When YNbO4 in I41/amd is calculated with DFT-PBEsol, the εs is 13. When KNaMg2Si4O10F2 in C2/m (-4.5% uniaxial strain along [100], other dimensions held) is calculated with DFT-r2SCAN, the εs is 6.